First-principles data

crystal	symmetry	case	method	magnetization M [μB per atom]
CuSiS3	C2/m	-	rVV10	0.10
MnRu3Ga2	P-3m1	on the lattice of MnNi3Ga2	DFT (r2SCAN)	0.40